{"compound": "YGe3", "space_group": "Cmcm", "method": "optB88-vdW", "mean density of states in a window of roughly ±0.2 eV centred on EF [states/eV per atom]": 0.323}
{"compound": "MnFeB8", "space_group": "P2/m", "method": "HSE06 hybrid DFT", "mean density of states in a window of roughly ±0.2 eV centred on EF [states/eV per atom]": 0.095, "spin polarization P close to the Fermi level [%]": -41.20, "highest spin moment of any atom [μB]": 0.857}